Crystal  Symmetry  System  Method  Remark  Result
GaP (gallium phosphide)  -  Ce(Ga) defect  HSE06  not checked against measurements  highest stable charge 1 e; lowest stable charge 0.00 e
polar orthorhombic (Pca21) HfO2 with Y on 6.25% of the cation sites and Ta on 6.25% of the cation sites  -  clamped to the polar phase's (001) plane at +2% biaxial strain, in its own lowest orientation, one quasi-random Hf28Y2Ta2O64 cell  r²SCAN  not checked against measurements  calculated band gap (counting any defect levels) 4.29 eV
GaSb (F-43m) at 6.25% Te occupancy of the Sb site (1.1×10²¹ Te atoms per cm³)  -  ordered neutral dopants, r2SCAN+rVV10 lattice parameters of the pristine host, spin-orbit coupling neglected  TASK on r2SCAN geometries  the same calculation in HSE06 missed its lab check  calculated change in the band gap on doping (between the host-like band edges) -0.028 eV
adsorbate-free Mo(110)  -  band of the skeletal bend at Si bonded to three C and three Mo (mixed with the Mo-C stretch of CH3 bonded to Mo and Si; symmetric Mo-Si stretch of Si bonded to three C and three Mo; one mode per cell) at the reacting site after the step SiMe3(NMe2) → SiMe3* + NMe2*, simulation cell of 1.1 nm²  PBEsol  such values missed their lab check in r2SCAN+rVV10; the product may have lower forms  harmonic wavenumber 332 cm-1
rutile SnO2  P42/mnm  Ca on Sn's site, net spin 2 μB at charge 0 and 1 μB at charge -1  HISS  from an extrapolated curve; such barriers missed their lab check, and real ones can be far lower  classical capture barrier from the configuration-coordinate curves (electron capture at charge 0) 0.19 eV; classical capture barrier from the configuration-coordinate curves (hole capture at charge -1) 0.01 eV
4H-SiC  -  (Cl(C) + Ti(Si)) complex, most favourable atomic arrangement for each defect charge  r²SCAN  the spin is unsure; not checked against measurements  transition level above valence band (+2/+1) 1.70 eV; pressure coefficient of the transition level's height above the valence band (+2/+1) 8 meV/GPa; pressure coefficient of the transition level's depth below the conduction band (+2/+1) -6 meV/GPa
Ba/W co-substituted Hf0.5Zr0.5O2 (monoclinic, P21/c) with cation fractions of 3.12% and 3.12%, respectively  -  cell and ions relaxed to zero stress, single Hf15Zr15BaWO64 SQS cell  HSE06  -  mean static permittivity (at fixed strain) 20.6; lowest principal static permittivity (at fixed strain) 16.9; middle principal static permittivity (at fixed strain) 20.8; highest principal static permittivity (at fixed strain) 24.1
gaseous BH3(thf)  -  name: trihydrido(tetrahydrofuran)boron  binary-encounter-Bethe (BEB) theory on G0W0 levels//ωB97X-D3(BJ)  this method missed its lab check  peak total electron-impact ionization cross section 15.4 Å²
cubic ordered ZnSe0.25S0.75  No. 215  K at the Zn position, ordered alloy  r2SCAN with HSE06 band edges  a further charge may be stable; this method missed its lab check  highest stable charge 0.00 e; lowest stable charge -1 e
amorphous InGaZnO4 with 6.9 OH per nm²  -  band of the O-H stretch of OH bonded to Ga and In (one mode per cell) at the reacting site before the step O-H* + SiH3(NiPr2) → O-SiH3* + HNiPr2, 1.2 nm² cell  rev-vdW-DF2  one small patch, and a learned potential made the glass  mean length of the stretching bonds 0.975 Å
zincblende Si0.5Ge0.5  -  Ni(Si) defect, an ordered alloy, charge -1, spin 1/2, about Cs symmetry, nucleus: Si with 4 Ge at 2.39 to 2.41 Å, 3.94 Å from the atom with the most spin, mean of 2 alike  r2SCAN on HSE06 geometries  not the lowest state that a search found; not HSE06's ground state; the isotropic part lacks core polarization  isotropic ²⁹Si hyperfine coupling a -32.4 MHz; axial ²⁹Si hyperfine coupling b (A∥ = a + 2b) -3.93 MHz
MgO (magnesium oxide)  -  magnesium-site vanadium, charge +1, spin 1, about D4h symmetry, nucleus: Mg with 6 O at 2.08 to 2.13 Å, 3.0 Å from the atom with the most spin, mean of 8 alike  DD-PBE0 on HSE06 geometries  the isotropic part lacks core polarization  isotropic ²⁵Mg hyperfine coupling a -0.36 MHz; axial ²⁵Mg hyperfine coupling b (A∥ = a + 2b) -0.17 MHz
Si vacancy decorated with 2 H atoms near the interface of Si3N4 on Si(001)  -  Si side of interface 1, d = 1.2 Å  HISS  one site in one model; includes a wider rearrangement of the stack; the carrier is trapped on other atoms nearby; not checked against measurements  passivation reaction energy (negative if exothermic) exchanging atoms with H2 molecules (Fermi level at mid-gap of Si) -2.22 eV
Si(100)-(2×1), with one H on each dimer atom  -  band of the bend of SiH bonded to three Si (10 modes per cell) at the reacting site before the step Si-H* + Hf(MeCp)2Me(OMe) → Si-Hf(MeCp)2(OMe)* + CH4, 1.2 nm² cell  rev-vdW-DF2  not checked against measurements  infrared intensity (per cell, field normal to the surface) 1.0 km/mol
GaN (wurtzite), Li content 4.17% and Nb content 4.17% of cation sites  -  zero stress, single Ga44Li2Nb2N48 SQS, homogeneous polarization switching via the nonpolar h-BN-like phase  r2SCAN+rVV10  this method missed its lab check; real films switch at far lower fields  intrinsic coercive field from the path's steepest slope (forward) 33.1 MV/cm; intrinsic coercive field from the path's steepest slope (backward) 31.3 MV/cm
hydroxylated (1-102) surface of α-Al2O3 with OH coverages of 4.1 nm⁻² (terminal) and 4.1 nm⁻² (bridging)  -  surface O atom (bonded to 2 H and Al; accepting an H bond from O, donating an H bond to S; 0.1 Å above the adsorbate-free surface's top heavy atom) beside reacted EtSH (split into C2H5S (on Al) and H (on O)), coverage 0.82 × 10¹⁴ cm⁻²  r2SCAN ΔSCF on r2SCAN+rVV10 geometries  its lab check passed, but had no case like this; other products may be lower  core-level O 1s binding energy (from the vacuum level of the adsorbate-free surface, calibrated to one measured line) 538.68 eV; core-level O 1s binding-energy shift (relative to the substrate's own line) 2.86 eV; initial-state part of the O 1s shift (relative to the substrate's own line) 2.09 eV; final-state (screening) part of the O 1s shift (relative to the substrate's own line) 0.77 eV
LaCl3 surface with (10-10) orientation  -  reaction La(C2H5)* + 2 Cl* → La vacancy + LaCl2(C2H5)(g) at a top La atom (originally bonded to 8 Cl), cell area 1.96 nm²  ωB97M-V//r2SCAN+rVV10  not checked against measurements  desorption energy of the etch product 5.19 eV
the aqueous oxidation of the Si-H bond of Si-H on the dimer of a nine-atom cage cut from Si(100) and capped with H (a cluster model of silicon) by H2O2 with HCl  -  3 further explicit waters, etchant at 1 mol/L, its parts already together, one-step oxidation  ωB97M-V/SMD//B3LYP-D4  this method missed its lab check; probably too high, as this functional overestimates saddles with a long O-O bond  electronic energy of the transition state relative to the separated reactants (Si-O forms, H-O forms, Si-H breaks, O-O breaks and H transfer) 91.4 kJ/mol
cation–anion codoped Pca2₁ ZrO2 (Y on 3.12% of cation sites, Cl on 1.56% of anion sites)  -  mechanically free, single SQS configuration Zr31YO63Cl, uniform polarization flip, spacer layers turn polar and polar layers turn into spacers  r2SCAN+rVV10  this method missed its lab check; another path to the same state is lower; real films switch at far lower fields  intrinsic coercive field from the path's steepest slope (forward) 13.8 MV/cm; intrinsic coercive field from the path's steepest slope (backward) 11.1 MV/cm
polar orthorhombic (Pca21) Hf0.5Zr0.5O2 with Ca on 6.25% of the cation sites and compensating vacancies on 3.12% of the O sites  -  (111) film at -2% biaxial strain, one quasi-random Hf15Zr15Ca2O62 cell, uniform polarization reversal with the polar and spacer layers swapping roles  HSE06 on r2SCAN+rVV10 geometries  not checked against measurements  switching barrier 57.1 meV per formula unit
Ir  Fm-3m  step along [1-10] on the (110) surface, unreconstructed, one layer high, from the vicinal (5 5 -1) surface with terraces 9.6 Å wide  r2SCAN+rVV10 on rescaled PBEsol geometries  rough, as it depends on the slab's thickness; such dipoles came out smaller than the few measured ones  step dipole moment per period (positive if it lowers the work function) -0.057 D
BCl3 on the monoclinic ZrO2(-111) facet, hydroxylated with 2.3 terminal and 2.3 bridging OH per nm² and carrying 2.3 H2O per nm²  -  molecular adsorption, coverage 0.75 nm⁻²  HSE06-D3//r2SCAN+rVV10  not checked against measurements; a bond of the surface opens  adsorption energy (negative if bound) -2.28 eV
ZrSiO4  I4_1/amd  (Al(Si) + N(O)) complex, charge +3, spin 1/2, about C1 symmetry, nucleus: Al with 4 O at 1.70 to 1.81 Å, part of the defect, 2.94 Å from the atom with the most spin  r2SCAN on HSE06 geometries  the isotropic part lacks core polarization  isotropic ²⁷Al hyperfine coupling a -0.34 MHz; axial ²⁷Al hyperfine coupling b (A∥ = a + 2b) 0.67 MHz
bixbyite In2O3  Ia-3  N(O) defect, overall spin moment 1 μB when the defect charge is 0, 0 μB when it is -1  HSE06  such values missed their lab check  relaxation energy (charge 0, from the geometry of charge -1) 0.92 eV; Huang Rhys factor (charge 0, from the geometry of charge -1) 27; effective phonon energy (charge 0, along the 0/-1 configuration coordinate) 29 meV; relaxation energy (charge -1, from the geometry of charge 0) 1.11 eV; Huang Rhys factor (charge -1, from the geometry of charge 0) 27; effective phonon energy (charge -1, along the 0/-1 configuration coordinate) 37 meV
zincblende ZnS  -  Nb(Zn) defect  G0W0@r2SCAN + r2SCAN relaxation energies  less sure for a partly filled d or f shell; an unsure finite-size correction; the host's gap may be too narrow; not converged with the cell's size; not checked against measurements  transition level above valence band (+3/+2) 0.61 eV
Ge(110) covered with hydrogen except at the reacting site  -  loss peak (mostly the Ge-H stretch of GeH bonded to three Ge; the lower in wavenumber of 2 such) in the infrared difference spectrum (after less before, reacting groups only, field normal to the surface, 20 cm-1 line width) of the step BH3(g) → BH2* + H* (at two bonded surface atoms (bare Ge and bare Ge)), simulation cell of 1.4 nm²  r2SCAN+rVV10  not checked against measurements; the product may have lower forms  infrared intensity lost (per cell, as that of one line of the same height) 13 km/mol
non-crystalline In–Ga–Zn oxide with [In]:[Ga]:[Zn] = 3:1:1  -  In atom (with a share of the trapped electrons; neighbours O at 2.12, 2.16, 2.18 and 2.44 Å; nearest metal Ga at 2.70 Å; 1.44 Å from the defect) at an O vacancy with one H 2.9 Å away (charge -1; as H on metal; the missing O was bonded to 2 In, 1 Ga and 1 Zn; the metals nearest to the vacant site are In at 1.4 Å, Ga at 1.7 Å, In at 2.5 Å, Zn at 2.5 Å and In at 3.6 Å)  r²SCAN  not checked against measurements; a learned potential made the glass; metals trap two of the electrons, and in HSE06 such forms are almost never as stable as charge +1; without the cell's charged background, about 0.2 eV higher per unit of positive charge; with the core hole its sign may differ  initial-state In 1s binding-energy shift (relative to its element's mean in the defect-free film) 0.24 eV; initial-state In 1s binding-energy shift (relative to the same atom without the defect) 0.59 eV
amorphous ternary oxide containing gallium and zinc in a mole ratio of 1 to 5  -  Zn atom (bonded to 4 O at 1.99 to 2.02 Å), pristine, quenched model 4  r2SCAN with semicore states  such values missed their lab check; a learned potential made the glass  quadrupole coupling C_Q of ⁶⁷Zn -8.4 MHz
ZnO (zinc oxide)  -  (S(O) + S(O)) complex, charge +1, spin 1/2, about Cs symmetry, nucleus: Zn with 3 O at 1.94 to 1.95 Å and 1 S at 2.28 Å, 2.28 Å from the atom with the most spin, mean of 2 alike  DD-PBE0 on HSE06 geometries  this charge is never the stable one  quadrupole coupling eQVzz/h of ⁶⁷Zn 16.1 MHz; net spin on the atom (in its Voronoi cell) 0.003 electrons
bare Ag(111) substrate  -  ordered monolayer of the phosphonic acid C4H11O3P (R-PO(OH)2 → RPO3* + H2, R = butyl), surface density 4.63 molecules per nm², 1 in each cell  r2SCAN+rVV10 on rev-vdW-DF2 geometries  this kind of calculation missed its lab check; such changes were mostly too negative  change in work function on coating 0.68 eV
gaseous SnCp  -  name: (cyclopentadienyl)tin  G0W0@ωB97X-D3(BJ)//ωB97X-D3(BJ)  not checked against measurements  binding energy of occupied level 1 (counted from the highest, with levels of like energy grouped) 5.9 eV; binding energy of occupied level 2 (counted from the highest, with levels of like energy grouped) 8.7 eV; binding energy of occupied level 3 (counted from the highest, with levels of like energy grouped) 8.9 eV; binding energy of occupied level 4 (counted from the highest, with levels of like energy grouped) 10.7 eV; binding energy of occupied level 5 (counted from the highest, with levels of like energy grouped) 11.3 eV; binding energy of occupied level 6 (counted from the highest, with levels of like energy grouped) 13.0 eV
interstitial Be in amorphous Ta40W35Si25  -  starting positions at the largest voids, after relaxation, mean over sites  PBEsol on r2SCAN geometries  the same calculation in r2SCAN missed its lab check; a learned potential made the glass; the glass settled further at some sites; single hops understate the barrier to diffusion  barrier of the easiest single hop 1.43 eV; solution energy at the easiest hop's saddle (against bulk Be) 1.28 eV